Computed values

Crystal & Symmetry & Case & Functional & Result \\
\hline
NbNiB$_{2}$ & Pnma, orthorhombic & - & r²SCAN, from the Fermi surface & ⟨ω$_{p}$⟩ 2.92 eV \\
Ru6Ga5Ge & Cmmm & - & r2SCAN meta-GGA & heat of formation -0.3 eV atom⁻¹ \\
Gd$_{3}$AlO$_{6}$ & Cmc2$_{1}$, orthorhombic & - & r2SCAN meta-GGA & shear modulus of elasticity 65 GPa; tensile modulus 170 GPa \\
CaBiSe$_{2}$Br & C2/m, monoclinic & - & a photodiode's simulation (drift-diffusion, with HSE06's gap and AMSET on r²SCAN's bands) & photodetector bandwidth 0.83 GHz; bandwidth-efficiency product (BEP) 0.83 GHz; photocurrent density at saturation 88.6 A/cm²; quantum efficiency under 355 nm illumination 100 % \\
SrAs & P-62m & - & HSE06 hybrid DFT & theoretical band gap 0.7 eV \\
beta-Ga$_{2}$Se$_{3}$ & Cc, monoclinic & - & full matrix elements in PBEsol, on HSE06's bands & mobility of electrons from a full-matrix-element calculation 470 cm²/Vs; μ$_{p}$ (full-matrix-element calculation) 50 cm²/Vs \\
PdAg5 & Cmmm & - & r2SCAN meta-GGA & volume 17 Å^3/atom \\
VNi & P4/mmm, tetragonal & - & r2SCAN meta-GGA & magnetization M 0.0 μ_B/atom \\
CaBeSn$_{2}$As$_{4}$ & I$\bar{4}$, tetragonal & - & r²SCAN+rVV10 & bulk modulus 55 GPa \\
Sc5Ga2O2 & Imma & - & anisotropic Eliashberg theory in r²SCAN & anisotropic Migdal–Eliashberg critical temperature T$_{c}$ (r²SCAN, SOC-corrected where applicable) 0.3 K \\
NbMn$_{3}$Ni$_{12}$ & P4/mmm, tetragonal & - & r2SCAN meta-GGA & volume 11 Å^3/atom \\
HoBr$_{2}$F & P6$_{3}$/mmc, hexagonal & - & the Bethe-Salpeter equation for an X-ray absorption spectrum (on r²SCAN's bands) & F K-edge XANES first-peak cross section (BSE) 2.07 Mb \\
GaHf$_{4}$N$_{3}$ & P6$_{3}$/mmc, hexagonal & - & r2SCAN meta-GGA & plasma energy ħω_p (r2SCAN) 3.30 eV; ρ(300 K) for 8 nm × 8 nm wire from r2SCAN 53.9 μΩ-cm; phonon-limited electrical resistivity at 77 K from the Ziman formula 4.76 μΩ-cm; Drude relaxation time at 300 K (r2SCAN) 12.2 fs; temperature coefficient of resistivity (TCR) due to electron-phonon scattering at 300 K, calculated with r2SCAN 0.414 % per K; maximum-to-minimum directional resistivity ratio from the r²SCAN functional 1.11 \\
Sc$_{3}$MgN & Pm$\bar{3}$m, cubic & - & r2SCAN meta-GGA & v$_{F}$ (rms) 1.13 10⁵ m/s; Drude plasma frequency for E ∥ a 1.24 eV; Drude plasma frequency for E ∥ b 1.24 eV; ω$_{p}$ (E ∥ c) 1.24 eV \\
Mn5CrO8 & C2/m & - & HSE06 hybrid DFT & theoretical minimum direct band gap 2.48 eV \\
RbLiTiF6 & P312 & - & r2SCAN meta-GGA & magnetization M 0.0 μ_B/atom \\
V$_{3}$Zn$_{2}$ & I4/mmm, tetragonal & - & r2SCAN meta-GGA & shear modulus of elasticity 67 GPa; tensile modulus 169 GPa \\
YInSe$_{2}$ & R$\bar{3}$m, rhombohedral & (0001)-oriented surface & r²SCAN+rVV10 & γ$_{surf}$ 0.2 J m⁻² \\
HoPt & Cmcm, orthorhombic & (010)-oriented surface & r2SCAN meta-GGA & γ$_{surf}$ 1.2 J m⁻² \\
arsenopyrite FeAsS & - & - & r2SCAN meta-GGA & magnetization M 0.0 μ_B/atom \\
Fe$_{7}$Ti$_{3}$O$_{15}$ & P$\bar{1}$, triclinic & - & r²SCAN+U & calculated density 4.93 g/cm^3; energy above the convex hull of competing phases 5 meV/atom \\
Ag₂ZnGeS₄ & #7 & - & r2SCAN meta-GGA & volume 22 Å^3/atom \\
Cu$_{2}$AlBSe$_{4}$ & I$\bar{4}$, tetragonal & - & HSE06 hybrid DFT & magnetization M 0.0 μ_B/atom \\
Rb$_{3}$Ag$_{3}$As$_{2}$ & R$\bar{3}$m, rhombohedral & - & PBEsol, with the gap widened to HSE06's & ε$_{∞}$ (scissor-corrected to the HSE06 gap) 6.8; ε$_{static}$ (E$_{g}$ widened to the HSE06 value) 11.9 \\